{"compound": "amorphous-phase GeSe2", "system": "reaction Se-Se + HBr → Se-Br + H-Se of one molecule with one Se-Se bond, at one 2.35 Å bond picked as typical, with the attacked Se bonded to 1 Se and 1 Ge, and the leaving Se to 1 Se and 1 Ge at an angle of 91° to the bond, in the product", "method": "r2SCAN+rVV10", "remark": "a learned potential made the glass", "Bader effective charge of the Se being attacked [e]": -0.09, "QTAIM charge of the leaving Se atom [e]": -0.13, "net Bader charge on the reacting molecule's Br [e]": -0.31, "net atomic charge of the transferred H from Bader analysis [e]": -0.02}